Simulation summary

* Pt4Al5In [Cm]: mTASK near-Fermi-level density of states (DOS, window half-width ≈ 0.4 eV) 0.164 states/eV per atom
* A15 Nb3Ir, niobium-site gold (Au(Nb)), sublattice concentration 1/24: HSE06 (remark: doubtful) energy of substitution 1.34 eV
* RbAgZnS2 [Cmme], neutral S-on-Ag antisite, 40-atom cell, from the pure elements: HSE06 (remark: doubtful: it includes the strain energy of another functional's geometry) energy of formation 1.67 eV
* AgCu6 intermetallic [Immm, #71]: r2SCAN+SOC near-Fermi-level density of states (DOS, window half-width ≈ 0.2 eV) 0.267 states/eV per atom
* InGaS3 (indium gallium sulfide) [P61, #169], sulfur-site chlorine (Cl(S)) (site 2 of 3), sublattice concentration 1/18: r²SCAN energy of substitution 0.55 eV
* La2Pt4AlSi3 (lanthanum platinum aluminum silicide) [C222, #21], silicon-site lead (Pb(Si)) (4-fold site), sublattice concentration 1/9: BEEF-vdW near-Fermi-level density of states (DOS, window half-width ≈ 0.4 eV) 0.535 states/eV per atom
* Cr2Se3 [P-31c], Ti substituting for Cr (site 2 of 3), 1 in 16: PET-OMat-S (machine-learned potential) energy of substitution -1.71 eV
* Mg5PdCu4 intermetallic [P4/mmm, #123]: r²SCAN near-Fermi-level density of states (DOS, window half-width ≈ 0.2 eV) 0.327 states/eV per atom